Calculated properties

Ga4Se3S (P3m1), +3.6% shear strain between [11-20] and [0001]
functional: LDA
computed direct band gap: 0.777 eV

PdRuSi2 (P21/m), under biaxial strain of +2% in the (001) plane
functional: MACE-MPA-0 (machine-learned potential)
strain energy E_s: 9.037 meV per atom
mean in-plane normal stress in the tension-positive convention: 4.888 GPa

La2NiTiO6 (P4/mmm), with the lattice vectors of La2NiHfO6
functional: PBEsol
mean nearest-neighbour distance: 2.114 angstrom
average nearest-neighbor distance at the 6-coordinate Ti site: 1.976 angstrom

Ga3Al2Sb5 (Imm2)
functional: PBEsol
computed E_g: 0.48 eV
measured: Al0.4Ga0.6Sb (alloy, F-43m): band gap 1.16 eV (300 K, cast ingot, p-type 8.6e17 to 2.8e18 cm-3, optical)